Computed values

CsCrCl3 [C2/m] | r2SCAN (remark: not the ground state) | largest local magnetic moment (spin contribution) 3.749 Bohr magnetons; vs measured: CsCrCl3 (phase not stated): ordered moment 3.2 μB (for Cr, neutron diffraction)
rhombohedral Mg₆As₂PBr₃ [R32] | PBEsol (remark: doubtful) | static dielectric constant 12.3
tetragonal Bi₂OSe₂ [P4/nmm] | HSE06@PBE | calculated bandgap 1.02 eV
Sc6CdIn [P-6m2] | r2SCAN (remark: doubtful) | density of electronic states g(E) within roughly 0.4 eV on either side of the Fermi level 1.238 states/eV per atom
PtSe2, sheet | PW91 | calculated bandgap 1.43 eV
orthorhombic InGaAl₄P₆ [C222] | PBEsol | average volume per atom 21.1 Å³/atom
Ti2WAl9 [P4/mmm], neutral Al vacancy (site 4 of 4), 24-atom cell | PBEsol | average outward relaxation of the first-neighbor shell around the defect -0.016 Å | greatest distance moved by any host atom 0.108 Å
tetragonal ZrCuSiAs [P4/nmm], (100) facet, 5.5-Å-thick slab | WC | density of electronic states g(E) within roughly 0.2 eV on either side of the Fermi level 0.602 states/eV per atom